Calculated properties

| Formula | Space group | System | Functional | Remark | Formation energy [eV] |
|---|---|---|---|---|---|
| Hf3Co4Si4 | Immm | neutral Co vacancy, 33-atom simulation cell, with respect to the elemental phases | r2SCAN | - | 1.7 |
| InGa7As8 | Pm | neutral interstitial H, 32-atom simulation cell, with respect to the elemental phases | PET-MAD-S 1.6+D3(BJ) (machine-learned potential) | - | 1.2 |
| Ca3Pt2Rh2Ge4 | Immm | neutral Rh-on-Ge antisite (3-fold site), 33-atom cell, from the pure elements | r2SCAN+SOC | doubtful: it includes the strain energy of another functional's geometry | 1.0 |
| LaYAuZn | F-43m | neutral La antisite on the Au site, 32-atom simulation cell, with respect to the elemental phases | PBEsol | - | 2.2 |
| MgHfTi2O7 | C2 | neutral O vacancy (site 2 of 4), 33-atom cell, from the pure elements | r2SCAN | - | 6.4 |
| Y2Sn3Sb | I4_1/amd | neutral Y antisite on the Sn site (12-fold site), 24-atom simulation cell, with respect to the elemental phases | LDA | doubtful: it includes the strain energy of another functional's geometry | 0.9 |
| HfRhAs | Pnma | neutral As vacancy, 24-atom simulation cell, with respect to the elemental phases | HSE06 | doubtful: it includes the strain energy of another functional's geometry | 3.7 |
| Pb5SnS6 | C2/m | neutral Sn interstitial, 36-atom cell, from the pure elements | HSE06 | doubtful: it includes the strain energy of another functional's geometry | 2.4 |
| V6MoFe | Pm-3 | neutral vanadium antisite on the Mo site, 32-atom simulation cell, with respect to the elemental phases | LDA | doubtful: it includes the strain energy of another functional's geometry | 0.0 |
| Ba2LaTi2O7 | I4/mmm | neutral O vacancy (site 2 of 3), 24-atom cell, from the pure elements | MACE-MPA-0 (machine-learned potential) | - | 6.4 |
| B2 YbIn | - | neutral interstitial He, 32-atom simulation cell, with respect to the elemental phases | SG4 | doubtful: it includes the strain energy of another functional's geometry | 1.4 |
| GeSi13 | C2 | neutral Ge antisite on the Si site (site 2 of 7), 56-atom simulation cell, Ge-rich chemical potentials | PBEsol | - | 0.0 |
| SnGeBi2Te5 | R3m | neutral Bi vacancy (site 2 of 2), 36-atom simulation cell, with respect to the elemental phases | HSE06 | doubtful: it includes the strain energy of another functional's geometry | 1.7 |
| La5GeSe4 | I4/m | neutral Se self-interstitial, 30-atom simulation cell, with respect to the elemental phases | PET-MAD-S 1.6 (machine-learned potential) | - | 0.4 |
| ScRhCuSi2 | I-4m2 | neutral Cu antisite on the Rh site, 25-atom simulation cell, with respect to the elemental phases | r2SCAN+rVV10 | - | 1.1 |
| NiAl6 | R-3 | neutral Ni-on-Al antisite, 63-atom cell, Ni-rich | HSE06 | doubtful: it includes the strain energy of another functional's geometry | -1.2 |
| V2WMoS8 | P3m1 | neutral S vacancy (site 6 of 8), 36-atom simulation cell, with respect to the elemental phases | rVV10 | - | 3.2 |
| La2Ir4SbAs3 | P-4m2 | neutral Ir vacancy (site 2 of 3), 30-atom simulation cell, with respect to the elemental phases | HSE06 | doubtful: it includes the strain energy of another functional's geometry | 0.8 |
| antimony phosphide | P-1 | neutral Sb antisite on the P site, 36-atom simulation cell, P-rich chemical potentials | rVV10 | doubtful: the cells may differ in a second way, such as a distortion that only some of them made, so their differences needn't come from the stated change | 0.2 |
| Sr5Si2As | I4/mcm | neutral As self-interstitial, 32-atom simulation cell, with respect to the elemental phases | LDA | doubtful: it includes the strain energy of another functional's geometry | -1.1 |
| silver(I) iodide | P6_3mc | neutral I vacancy (site 2 of 2), 32-atom simulation cell, I-rich chemical potentials | rVV10 | - | 2.8 |
| Au2Zn3Sn2 | P6_3/mmc | neutral interstitial O, 42-atom simulation cell, with respect to the elemental phases | r2SCAN | - | -1.7 |
| ZrTiPd14 | P4/mmm | neutral Pd vacancy (site 5 of 5), 32-atom simulation cell, with respect to the elemental phases | r2SCAN | - | 1.6 |
| Y6As5S | C2/m | neutral Y vacancy (site 1 of 2), 36-atom simulation cell, with respect to the elemental phases | HSE06 | doubtful: it includes the strain energy of another functional's geometry | 5.0 |
| hexagonal rubidium hexafluorogermanate | P6_3mc | neutral Ge vacancy, 36-atom simulation cell, with respect to the elemental phases | PBEsol | doubtful: the cell, or its vacuum, may be too small for this result | 15.0 |
| InGa5P4As2 | Pm | neutral Ga vacancy (site 3 of 5), 24-atom simulation cell, with respect to the elemental phases | HSE06 | doubtful: it includes the strain energy of another functional's geometry | 3.6 |
| Ti3Mo13 | Amm2 | neutral Mo vacancy (site 4 of 7), 32-atom simulation cell, Ti-rich chemical potentials | LDA | doubtful: it includes the strain energy of another functional's geometry | 4.1 |
| Pd3NiGe4 | Pm | neutral Pd antisite on the Ni site, 32-atom simulation cell, with respect to the elemental phases | SevenNet-l3i5 (machine-learned potential) | - | -0.3 |
| In3Ga5P8 | Amm2 | neutral interstitial Li, 32-atom simulation cell, with respect to the elemental phases | AM05 | doubtful: it includes the strain energy of another functional's geometry | 0.6 |
| HfCoIn5 | P4/mmm | neutral Co antisite on the In site (12-fold site), 28-atom simulation cell, with respect to the elemental phases | N12 | doubtful: it includes the strain energy of another functional's geometry | -0.1 |
| HgZnTe2 | P1 | neutral Zn self-interstitial, 24-atom simulation cell, with respect to the elemental phases | PBEsol | - | 0.6 |
| Nb2Ni2GeSi | P4mm | neutral Nb vacancy (next to 1 Ge, 4 Nb, 4 Ni and 4 Si), 24-atom simulation cell, with respect to the elemental phases | PBEsol | - | 3.2 |